the (10-10) hexagonal ScTiNi surface [P-62m] (slab thickness = 14.5 Å) was studied in HSE06, where its calculated band gap equals 0.00 eV.